First-principles data

We ran isotropic Eliashberg theory in r²SCAN on Sc5AsS4 (space group Immm) and found that its isotropic Eliashberg T_c (r2SCAN, SOC-corrected where applicable) is 3.8 K.
We ran isotropic Eliashberg theory in r²SCAN on Sc3SeS2 (space group P63/mmc, #194) (spin-orbit: if heavy) and found that its isotropic Eliashberg T_c (r2SCAN, SOC-corrected where applicable) is 3.8 K.
We ran isotropic Eliashberg theory in r²SCAN on Zr3InC2 MAX phase and found that its isotropic Eliashberg T_c (r2SCAN, SOC-corrected where applicable) is 0.0 K.
When SrPdIn2 (space group Cmcm, #63) is calculated with isotropic Eliashberg theory in r²SCAN, the isotropic Eliashberg T_c (r2SCAN, SOC-corrected where applicable) is 0.0 K.
When Sc3S4 (space group Cmmm, #65) is calculated with isotropic Eliashberg theory in r²SCAN, the isotropic Eliashberg T_c (r2SCAN, SOC-corrected where applicable) is 0.0 K.
When Tc2Si (space group Pnma) (spin-orbit: if heavy) is calculated with isotropic Eliashberg theory in r²SCAN, the isotropic Eliashberg T_c (r2SCAN, SOC-corrected where applicable) is 7.2 K.
When Mg2Cu (space group Fddd, #70) is calculated with isotropic Eliashberg theory in r²SCAN, the isotropic Eliashberg T_c (r2SCAN, SOC-corrected where applicable) is 0.0 K.
When SrAg (space group Cmcm, #63) (spin-orbit: if heavy) is calculated with isotropic Eliashberg theory in r²SCAN, the isotropic Eliashberg T_c (r2SCAN, SOC-corrected where applicable) is 0.0 K.
We ran isotropic Eliashberg theory in r²SCAN on La2InGa2 (space group Cmmm, #65) and found that its isotropic Eliashberg T_c (r2SCAN, SOC-corrected where applicable) is 1.1 K.
When SmAgIn2 (space group I4/mmm, #139) is calculated with isotropic Eliashberg theory in r²SCAN, the isotropic Eliashberg T_c (r2SCAN, SOC-corrected where applicable) is 0.0 K.
When Sc5S2 (space group C2/c) is calculated with isotropic Eliashberg theory in r²SCAN, the isotropic Eliashberg T_c (r2SCAN, SOC-corrected where applicable) is 1.6 K.
We ran isotropic Eliashberg theory in r²SCAN on Nb4SiC3 MAX phase and found that its isotropic Eliashberg T_c (r2SCAN, SOC-corrected where applicable) is 10.5 K.
We ran isotropic Eliashberg theory in r²SCAN on Ba2Mg (space group I4/mmm, #139) and found that its isotropic Eliashberg T_c (r2SCAN, SOC-corrected where applicable) is 0.0 K.
We ran isotropic Eliashberg theory in r²SCAN on LaAl4 (space group I4/mmm, #139) and found that its isotropic Eliashberg T_c (r2SCAN, SOC-corrected where applicable) is 1.4 K.
We ran isotropic Eliashberg theory in r²SCAN on Y2MgGe2 (space group P4/mbm, #127) and found that its isotropic Eliashberg T_c (r2SCAN, SOC-corrected where applicable) is 0.0 K.
When Ti3Rh2In3 (space group P-62m) is calculated with isotropic Eliashberg theory in r²SCAN, the isotropic Eliashberg T_c (r2SCAN, SOC-corrected where applicable) is 0.0 K.
We ran isotropic Eliashberg theory in r²SCAN on Sc2Ti2N3 (space group C2/m, #12) and found that its isotropic Eliashberg T_c (r2SCAN, SOC-corrected where applicable) is 0.2 K.
We ran isotropic Eliashberg theory in r²SCAN on Nb3Ni2Si (space group Fd-3m, #227) and found that its isotropic Eliashberg T_c (r2SCAN, SOC-corrected where applicable) is 3.7 K.
We ran isotropic Eliashberg theory in r²SCAN on Sr2Mg16In (space group Cm, #8) (spin-orbit: if heavy) and found that its isotropic Eliashberg T_c (r2SCAN, SOC-corrected where applicable) is 0.0 K.
We ran isotropic Eliashberg theory in r²SCAN on Nb8Tc (space group I4/mmm, #139) and found that its isotropic Eliashberg T_c (r2SCAN, SOC-corrected where applicable) is 12.2 K.
We ran isotropic Eliashberg theory in r²SCAN on Zr2InN (space group P63/mmc, #194) and found that its isotropic Eliashberg T_c (r2SCAN, SOC-corrected where applicable) is 0.5 K.
When NdRu3B2 (space group P6/mmm, #191) is calculated with isotropic Eliashberg theory in r²SCAN, the isotropic Eliashberg T_c (r2SCAN, SOC-corrected where applicable) is 2.7 K.
We ran isotropic Eliashberg theory in r²SCAN on Sr2CuGa (space group Amm2, #38) (spin-orbit: if heavy) and found that its isotropic Eliashberg T_c (r2SCAN, SOC-corrected where applicable) is 0.4 K.
When Sc3PdGa3 (space group Cmcm, #63) (spin-orbit: if heavy) is calculated with isotropic Eliashberg theory in r²SCAN, the isotropic Eliashberg T_c (r2SCAN, SOC-corrected where applicable) is 2.4 K.
We ran isotropic Eliashberg theory in r²SCAN on TiVC2 (space group R-3m, #166) and found that its isotropic Eliashberg T_c (r2SCAN, SOC-corrected where applicable) is 4.8 K.
We ran isotropic Eliashberg theory in r²SCAN on cherepanovite (RhAs) and found that its isotropic Eliashberg T_c (r2SCAN, SOC-corrected where applicable) is 0.5 K.
When Ti2CN (space group R-3m) is calculated with isotropic Eliashberg theory in r²SCAN, the isotropic Eliashberg T_c (r2SCAN, SOC-corrected where applicable) is 2.0 K.
We ran isotropic Eliashberg theory in r²SCAN on Zr3ZnN (space group Cmcm, #63) and found that its isotropic Eliashberg T_c (r2SCAN, SOC-corrected where applicable) is 1.5 K.
We ran isotropic Eliashberg theory in r²SCAN on NbZn2Al (space group P4/mmm, #123) and found that its isotropic Eliashberg T_c (r2SCAN, SOC-corrected where applicable) is 0.0 K.
When Nb2Ru6B (space group Fm-3m, #225) is calculated with isotropic Eliashberg theory in r²SCAN, the isotropic Eliashberg T_c (r2SCAN, SOC-corrected where applicable) is 0.7 K.
We ran isotropic Eliashberg theory in r²SCAN on YZr3N4 (space group R-3m) (spin-orbit: if heavy) and found that its isotropic Eliashberg T_c (r2SCAN, SOC-corrected where applicable) is 8.4 K.
When Na3BaGe3 (space group C2/m, #12) (spin-orbit: if heavy) is calculated with isotropic Eliashberg theory in r²SCAN, the isotropic Eliashberg T_c (r2SCAN, SOC-corrected where applicable) is 0.0 K.